Within PET-MAD-S 1.6 (machine-learned potential), FrBrCl (C2/m) is found to have a volume of 40.4 Å³ per atom.
Within DFT-HSE06, Zr4NiCu (Cmmm) is found to have a volume of 19.0 Å³ per atom.
Within PET-MAD-S 1.6+D3(BJ) (machine-learned potential), AlMg2AgTe4 (I-42m) (P = 1.5 GPa) is found to have a volume of 30.5 Å³ per atom.
Within PET-OMat-S (machine-learned potential), Al3Fe4 (I4/mmm) is found to have a volume of 12.5 Å³ per atom.